According to HSE06, Mg4BaGe3 (P4/mmm, No. 123) (structure optimized with r2SCAN) (remark: its Fermi surface is small, so slight doping could change this greatly) has a vF (Fermi-surface average) of 3.99 ×10⁵ m/s.